DFT results

At the scalar-relativistic ωB97M-V level, an isolated pair of neutral P and Zr atoms (lowest electronic state found, head-on collision, by centre-of-mass energy) (remark: not checked against measurements) shows a turning-point distance for a collision energy of 1000 eV of 0.525 Å and a turning-point distance for a collision energy of 3000 eV of 0.3517 Å.
At the PBE0-D3(BJ) on r2SCAN+rVV10 geometries level, the reaction Zr-O + HF → Zr-F + H-O of one molecule with one Zr-O bond in amorphous Zr2Al2O7 network (at one 2.38 Å bond picked as typical, with the attacked Zr bonded to 7 O, and the leaving O to 1 Al and 3 Zr at angles of 87°, 90° and 129° to the bond) (remark: the same calculation in r2SCAN+rVV10 missed its lab check on reaction energies; a learned potential made the glass; other bonds change too; the search is unsure in glasses with a metal; the molecule splits at another bond first) shows a reaction energy relative to the gas-phase molecule and the pristine glass (negative = exothermic) of 0.05 eV.
At the ωB97M(2)//PBE0-D3(BJ) level, the gas-phase reaction AsH2(NHMe) → AsH3 + HN=CH2 (remark: not checked against measurements) shows an enthalpy of activation at 298 K (one step) of 279.4 kJ mol⁻¹.
At the ωB97M-V//ωB97X-D3(BJ) level, the gas-phase ion-pair formation e⁻ + TaCl3(OtBu) → TaCl2(OtBu)⁺ + Cl⁻ + e⁻ (remark: not checked against measurements) shows a thermochemical threshold at 0 K of 7.40 eV.
According to optB88-vdW//rev-vdW-DF2, the reaction tmeda* → CH3N(CH3)CH2CHN(CH3)CH3* + H* on Al/Ni-terminated NiAl(110) (tmeda: tetramethylethylenediamine) (remark: the same calculation in rev-vdW-DF2 missed its lab check) has an ETS − EIS, with the adsorbed reactant as initial state of 1.29 eV and a transition-state energy relative to the gas-phase reactant of -0.28 eV.
At the HISS level, an H2O impurity (one molecule, intact or as two OH) in amorphous 4:2:3 In-Ga-Zn oxide (at a site beside a void where it rests at charge 0 as two hydroxyls, with O bonded to Zn at 1.93 Å, Ga at 1.96 Å, and O bonded to Ga at 1.92 Å, Zn at 1.97 Å, In at 2.44 Å, Fermi level at the conduction band minimum, against water vapour) (remark: a learned potential made the glass; not checked against measurements, and a related check on crystals missed; without dispersion; one site in one model) shows a formation energy of the defect in the 0 charge state of -1.21 eV.
At the harmonic transition-state theory on RPBE//rev-vdW-DF2 level, the reaction Hf(N(CH3)2)2N* → Hf(N(CH3)2)N* + N(CH3)2* on Hf/N-terminated HfN(100) (remark: the program warned about an electronic state; the saddle has no imaginary mode on a rigid slab) shows a common logarithm of the rate constant of the back reaction in s⁻¹ per site, at 300 °C and unit coverages of 4.8.
According to DLPNO-CCSD(T)/CBS//B3LYP-D4 plus ωB97M-V/SMD solvation with no outer waters, the aqueous ligand substitution [Hf(OH)4(H2O)2] + C2H2O4 → [Hf(C2O4)(OH)2(H2O)3] + H2O (ligand, in any protonation state: oxalate) (remark: not checked against measurements, and ωB97M-V/SMD's mean absolute error on binding constants is 8.1 log units) has a log K value for the reaction at 25 °C of 15.2.
At the transition-state theory on rev-vdW-DF2//r2SCAN+rVV10 level, the etch step (*N)2(*NH)TiF + H2O(g) → (*N)2TiF(OH)···*NH2 (H2O adding across the Ti-N back bond (to *NH); Ti in place of the reacting Si atom) on NH2/NH-terminated β-Si3N4(0001) (6.0 NH2/nm², 6.0 NH/nm²) (1.50 nm² cell) (remark: r2SCAN+rVV10 missed its lab check on barriers) shows a log10 of the reaction rate per free site in s⁻¹ from the gas phase at 1 Torr and 25 °C of -1.6, a log10 of the reaction rate per free site in s⁻¹ from the gas phase at 1 Torr and 250 °C of -0.2, a log10 of the reaction rate per free site in s⁻¹ from the gas phase at 1 Torr and 600 °C of 0.6, a log10 of the rate constant in s⁻¹ for reaction from the adsorbed state at 25 °C of 0.6, a log10 of the rate constant in s⁻¹ for reaction from the adsorbed state at 250 °C of 5.2 and a log10 of the rate constant in s⁻¹ for reaction from the adsorbed state at 600 °C of 7.6.
At the r2SCAN on r2SCAN+rVV10 geometries level, the reaction Zr-O + H2O → Zr-OH + H-O of one molecule with one Zr-O bond in amorphous ZrO2 (at one 2.02 Å bond picked as typical, with the attacked Zr bonded to 7 O, and the leaving O to 3 Zr at angles of 107° and 145° to the bond) (remark: not checked against measurements; a learned potential made the glass; other bonds change too; the search is unsure in glasses with a metal) shows a reactant complex energy with respect to the isolated molecule and the empty glass of 0.78 eV.
At the B2GP-PLYP-D3(BJ)//ωB97X-D3(BJ) level, electron-impact dissociative attachment of Mo(O)HCl gas forming Mo(O)H and Cl⁻ (remark: not checked against measurements) shows a thermochemical threshold at 0 K of 1.22 eV.
According to r2SCAN+rVV10, a W adatom on Ru(0001) has a shortest distance to an Ru atom at the transition state of the lowest-barrier hop of 2.26 Å, an elevation above the unadsorbed surface's outermost atom at the activated state of the easiest hop of 1.71 Å, a Bader charge at the transition state of the lowest-barrier hop of 0.47 e and a magnitude of the adatom's Hirshfeld spin moment at the transition state of the lowest-barrier hop of 0.00 μ_B.
At the RPBE-D3//r2SCAN+rVV10 level, SiCl4 on Ge(100)-(2×1) with each dimer atom capped by a single Cl (coverage 0.78 per nm², intact) (remark: not checked against measurements) shows an adsorption energy, defined as E(adsorbate/surface) − E(surface) − E(free adsorbate) of -0.25 eV.
According to optB88-vdW//rev-vdW-DF2, cubic red copper oxide (space group Pn-3m) (remark: not checked against measurements) has a Gibbs free energy of formation at 200 °C from solid Cu and O2 gas at 1 bar (harmonic approximation) of -0.411 eV atom⁻¹, a Gibbs free energy of formation at 300 °C from solid Cu and O2 gas at 1 bar (harmonic approximation) of -0.387 eV atom⁻¹ and a Gibbs free energy of formation at 400 °C from solid Cu and O2 gas at 1 bar (harmonic approximation) of -0.364 eV atom⁻¹.
According to PBE0-D3(BJ)//ωB97X-D3(BJ), the gas-phase dissociative electron attachment e⁻ + GaH3(NCMe) → GaH2(NCMe)⁻ (as loosely held pieces) + H (NCMe: acetonitrile) (remark: not checked against measurements) has a thermochemical threshold at 0 K of 2.23 eV.
According to r2SCAN+rVV10, a surface Rh atom (bonded to H and 9 Rh; level with the adsorbate-free surface's top heavy atom; one of 4 alike) beside reacted H2Se (split into Se (on Rh) and 2 × H (on Rh)) on bare Rh(111) surface (coverage 1.01 per nm²) (remark: other products may be lower) has a bonded Rh–H distance of 1.84 Å, a minimum bond distance r_min(Rh–Rh) of 2.63 Å and a longest Rh–Rh bond length of 2.74 Å.